Simulation summary

Compound, Case, Method, Minimum Pb–Te interatomic distance in charge state -1 [Å], Displacement of Pb from the lattice site in charge state -1 [Å]
rhombohedral antimony tritelluride, Pb_Sb, DD-RSH-CAM, 3.14, 0.07